crystal, case, theory, remark, "EB(Co 2p3/2) (EF = 0, calibrated to one experimental line) [eV]"
pristine Co(0001), "surface Co atom (bonded to 9 Co, and to Cl of the adsorbate; level with the adsorbate-free surface's top heavy atom; one of 6 alike) beside reacted SOCl2 (split into S (on Co), O (on Co) and 2 × Cl (on Co)), coverage 1.19 per nm²", PBEsol ΔSCF on r2SCAN+rVV10 geometries, "its calibration, in a metal, may not carry over; other products may be lower; about the mean of a spin-split line", 778.17